* gas-phase oxidative addition of H2O to Rh(CH2CHCH2)(CO)2 to form RhH(CH2CHCH2)(OH)(CO)2: ωB97M-V//ωB97X-D3(BJ) (remark: this method missed its lab check on transition metals' reaction enthalpies; a species has a lower, rearranged form) reaction enthalpy at 298 K 100.2 kJ/mol, Gibbs energy of reaction at 100 °C and 1 bar 157.3 kJ/mol, Gibbs energy of reaction at 200 °C and 1 bar 172.3 kJ/mol, Gibbs energy of reaction at 300 °C and 1 bar 187.2 kJ/mol, Gibbs energy of reaction at 400 °C and 1 bar 201.7 kJ/mol
* gas-phase ligand exchange Pt(MeCp)(CH3)3 + BH3 → PtH(MeCp)(CH3)2 + BH2CH3: ωB97M-V//ωB97X-D3(BJ) (remark: not checked against measurements) reaction enthalpy at 298 K -71.5 kJ/mol, Gibbs energy of reaction at 100 °C and 1 bar -80.4 kJ/mol, Gibbs energy of reaction at 200 °C and 1 bar -83.1 kJ/mol, Gibbs energy of reaction at 300 °C and 1 bar -85.8 kJ/mol, Gibbs energy of reaction at 400 °C and 1 bar -88.6 kJ/mol
* gas-phase reaction Ge(NEt2)4 + H2O → Ge(NEt2)3(OH) + HNEt2: ωB97M-V//PBE0-D3(BJ) (remark: not checked against measurements) reaction enthalpy at 298 K -24.0 kJ/mol, Gibbs energy of reaction at 298 K and 1 bar -41 kJ/mol, Gibbs energy of reaction at 500 K and 1 bar -53 kJ/mol, Gibbs energy of reaction at 700 K and 1 bar -65 kJ/mol
* gas-phase reaction cyclo[CH2CH2CH2CHCH] → cyclo[CH2CH2CHCHCH] + H: RPBE//PBE0-D3(BJ) (remark: not checked against measurements) reaction enthalpy at 298 K 317.5 kJ/mol
* gas-phase reaction Y(OiPr)3 + H2O → Y(OH)(OiPr)2 + iPrOH: r²SCAN-D4//PBE0-D3(BJ) (remark: not checked against measurements) reaction enthalpy at 298 K 6.6 kJ/mol
* gas-phase reaction WO2Cl → WOCl + O: r²SCAN+rVV10//PBE0-D3(BJ) (remark: not checked against measurements) reaction enthalpy at 298 K 703.0 kJ/mol
* gas-phase reaction SiH2(NMe2)2 + H2O → SiH2(NMe2)(OH) + HNMe2: r²SCAN-D4//PBE0-D3(BJ) (remark: not checked against measurements) reaction enthalpy at 298 K -38.5 kJ/mol
* gas-phase protolysis Rh(acac)3 + CH3OH → Rh(CH3O)(acac)2 + Hacac, Hacac: acetylacetone (enol), acac: acetylacetonate: r²SCAN-D4//ωB97X-D3(BJ) (remark: the same calculation in ωB97M-V missed its lab check on transition metals' reaction enthalpies) reaction enthalpy at 298 K 149.3 kJ/mol
* gas-phase reaction TiCpH(OMe)2 → TiCp(OMe) + MeOH: CCSD(T)//PBE0-D3(BJ) (remark: not checked against measurements) reaction enthalpy at 298 K 250.9 kJ/mol
* gas-phase reaction Nb(NtBu)(NEt2)3 → Nb(NtBu)(NHEt)(NEt2)2 + C2H4: ωB97M(2)//PBE0-D3(BJ) (remark: not checked against measurements) reaction enthalpy at 298 K 83.5 kJ/mol
* the gas-phase protolysis Ti(N(CH3)2)4 + CH3OH → Ti(N(CH3)2)3(CH3O) + HN(CH3)2: ωB97M-V//ωB97X-D3(BJ) (remark: this method missed its lab check on transition metals' reaction enthalpies) reaction enthalpy at 298 K -61.8 kJ/mol, Gibbs energy of reaction at 100 °C and 1 bar -71.7 kJ/mol, Gibbs energy of reaction at 200 °C and 1 bar -73.8 kJ/mol, Gibbs energy of reaction at 300 °C and 1 bar -75.8 kJ/mol, Gibbs energy of reaction at 400 °C and 1 bar -77.6 kJ/mol
* reaction RhH(CO)4(g) + SiH4(g) → Rh(SiH3)(CO)4(g) + H2(g): ωB97M-V//ωB97X-D3(BJ) (remark: not checked against measurements) reaction enthalpy at 298 K -26.8 kJ/mol, Gibbs energy of reaction at 100 °C and 1 bar -17.4 kJ/mol, Gibbs energy of reaction at 200 °C and 1 bar -14.8 kJ/mol, Gibbs energy of reaction at 300 °C and 1 bar -12.5 kJ/mol, Gibbs energy of reaction at 400 °C and 1 bar -10.4 kJ/mol
* gas-phase reaction Co(MeCp)(CO)2 + H2 → CoH(CO)2 + MeCpH: CCSD(T)//PBE0-D3(BJ) (remark: not checked against measurements; a ground state's spin is unsure; a large T1 diagnostic) reaction enthalpy at 298 K 288.4 kJ/mol
* gas-phase reaction Ga(dmap) + H2O → Ga(OH) + Hdmap, dmap: 1-dimethylamino-2-propoxo: PBE0-D3(BJ) (remark: not checked against measurements) reaction enthalpy at 298 K 31.5 kJ/mol, reaction entropy at 298 K and 1 bar 22 J/(mol K)
* gas-phase protolysis Ti(N(CH3)2)4 + HCOOH → Ti(N(CH3)2)3(HCOO) + HN(CH3)2: r²SCAN-D4//ωB97X-D3(BJ) (remark: the same calculation in ωB97M-V missed its lab check on transition metals' reaction enthalpies) reaction enthalpy at 298 K -85.9 kJ/mol
* the gas-phase reaction AlH(CH3)F → AlF + CH4: CCSD(T)//PBE0-D3(BJ) (remark: not checked against measurements) reaction enthalpy at 298 K 49.4 kJ/mol
* the gas-phase abstraction Rh(Me-amd)(CO)2 + OH → Rh(CH3NC(CH2)NCH3)(CO)2 + H2O, Me-amd: N,N'-dimethylacetamidinate: r²SCAN-D4//ωB97X-D3(BJ) (remark: the same calculation in ωB97M-V missed its lab check on transition metals' reaction enthalpies) reaction enthalpy at 298 K -100.6 kJ/mol
* gas-phase reaction SiEtF3 → SiHF3 + C2H4: ωB97M-V//PBE0-D3(BJ) (remark: not checked against measurements) reaction enthalpy at 298 K 145.6 kJ/mol, Gibbs energy of reaction at 298 K and 1 bar 103 kJ/mol, Gibbs energy of reaction at 500 K and 1 bar 73 kJ/mol, Gibbs energy of reaction at 700 K and 1 bar 43 kJ/mol
* the gas-phase reaction Al(C2H5)Cl2 → Al(CH2)Cl2 + CH3: optB88-vdW//PBE0-D3(BJ) (remark: not checked against measurements) reaction enthalpy at 298 K 337.8 kJ/mol
* gas-phase insertion pathway from IrCl(CO)3 + SiCl2 to Ir(SiCl3)(CO)3: PW6B95-D3(BJ)//ωB97X-D3(BJ) (remark: the same calculation in ωB97M-V missed its lab check on transition metals' reaction enthalpies) reaction enthalpy at 298 K -211.2 kJ/mol
* gas-phase reaction Ir(allyl)(CO)2 + H2 → IrH(CO)2 + propene: PBE0-D3(BJ) (remark: not checked against measurements) reaction enthalpy at 298 K 125.4 kJ/mol, reaction entropy at 298 K and 1 bar 74 J/(mol K)
* gas-phase reaction cyclo[CH2CH2CH2CH2CHCH] → cyclo[CCHCH2CH2CH2CH] + H2: ωB97M(2)//PBE0-D3(BJ) (remark: not checked against measurements) reaction enthalpy at 298 K 300.3 kJ/mol
* the gas-phase ligand exchange BBr3 + SiH2Cl2 → BBr2Cl + SiH2BrCl: ωB97M-V//ωB97X-D3(BJ) (remark: not checked against measurements) reaction enthalpy at 298 K -6.3 kJ/mol, Gibbs energy of reaction at 100 °C and 1 bar -12.0 kJ/mol, Gibbs energy of reaction at 200 °C and 1 bar -13.5 kJ/mol, Gibbs energy of reaction at 300 °C and 1 bar -15.1 kJ/mol, Gibbs energy of reaction at 400 °C and 1 bar -16.7 kJ/mol
* gas-phase addition of BCl3 to MoOCl4 to form Mo(BCl2O)Cl5: ωB97M-V//ωB97X-D3(BJ) (remark: not checked against measurements) reaction enthalpy at 298 K 48.2 kJ/mol, Gibbs energy of reaction at 100 °C and 1 bar 105.1 kJ/mol, Gibbs energy of reaction at 200 °C and 1 bar 121.8 kJ/mol, Gibbs energy of reaction at 300 °C and 1 bar 138.6 kJ/mol, Gibbs energy of reaction at 400 °C and 1 bar 155.4 kJ/mol